First-principles data

* MgCd3S2Te2 (P3m1): PBEsol bulk modulus B 47 GPa
* CuBC4N4 (P-43m), -3% uniaxial strain along [001]: r²SCAN strain energy 0.561 meV/atom, uniaxial stress (+ tensile, − compressive) -0.370 GPa
* Sb2O3 (P21/c), -2.4% biaxial strain in the (010) plane: evGW0@r²SCAN calculated energy band gap 3.5 eV [expt.: unstrained Sb2O3 (senarmontite, Fd-3m): band gap 4.2 eV]
* tetragonal Co2FeZn (P4/mmm, #123): r²SCAN calculated density 8.569 g/cc, mean nearest-neighbour distance 2.472 Å, cell length a 3.927 Å, lattice constant c 3.004 Å, average distance from the Zn site to its 8 nearest neighbors 2.472 Å
* cubic SrCaAgBi (F-43m, #216): WC average volume per atom 29 Å3/atom
* orthorhombic ScAlGa (Cmcm, #63): PET-OMat-S (machine-learned potential) (remark: without LO-TO splitting) highest phonon wavenumber at q = 0 (without LO–TO splitting) 317 cm-1
* monoclinic Ag2B2TeS2Se (C2, #5): PBEsol hole conductivity effective mass (directional harmonic mean) 0.462 mₑ, G_VRH 27.97 GPa, Hill Young's modulus E_H 75.14 GPa, Γ-point frequency of the computational cell's topmost phonon branch 670.3 cm-1, polycrystalline Poisson's ratio ν (Hill average) 0.343, polycrystalline longitudinal sound velocity 4.457 km s⁻¹
* V2Te (P4/nmm): rVV10 N(E) within ~0.2 eV of E_F 0.910 states/eV per atom
* monoclinic Ag2Zn2TeO6 (C2/m, #12), at 4 GPa: MACE-MPA-0+D3(BJ) (machine-learned potential) (remark: without LO-TO splitting) highest phonon wavenumber at q = 0 (without LO–TO splitting) 620 cm-1
* rhombohedral CdIn4P4S (R3m, #160): PET-OMAD-S (machine-learned potential) C44 24.15 GPa, polycrystalline Poisson's ratio ν (Hill average) 0.302, polycrystalline longitudinal sound velocity 4.564 km s⁻¹, polycrystalline shear wave velocity 2.430 km s⁻¹, θ_D^el 275.3 K
* orthorhombic Hf2NbIrO8 (Cmm2, #35): PET-MAD-S 1.6 (machine-learned potential) lowest Γ-point phonon frequency excluding acoustic modes (imaginary reported as negative) 57.50 cm-1, mean κ_lat (T = 300 K) 8.333 W/mK, directionally averaged lattice thermal conductivity at 300 K without isotope scattering 8.353 W/mK
* rhombohedral PdPbCl6 (R-3m, #166): HSE06 calculated energy band gap 1.8 eV